Calculated properties

## La2CoNiO6 (R-3), (11-20) surface, 10.9 Å film
vdW-DF-cx results
net magnetic moment μ: 0.3 μB per atom

## CsFeI2Br (C2/m)
optB86b-vdW+U results
net magnetic moment μ: 0.8 μB per atom

## Mn8GaGe3 (Amm2)
HISS results
net magnetic moment μ: 2.8 μB per atom

## KGdS2 (R-3m), (11-20) surface, 4.0 Å film
PBEsol+SOC results
net magnetic moment μ: 1.7 μB per atom

## Cd2Mn3O8 (C2/m), (110) surface, 15.1 Å film
r²SCAN results
remark: not the ground state
net magnetic moment μ: 0.7 μB per atom

## Fe3Si4 (C2/m), (010) surface, 3.6 Å film
HISS results
net magnetic moment μ: 1.2 μB per atom

## CoNi5Cu4 (P4/mmm), (110) surface, 5.2 Å film
HSE06 results
remark: doubtful: the cells may be in different spin or electronic states, so their differences needn't come from the stated change
net magnetic moment μ: 0.7 μB per atom

## Fe8Co6MnNi (Fmmm)
GGA-PBEsol results
net magnetic moment μ: 2.2 μB per atom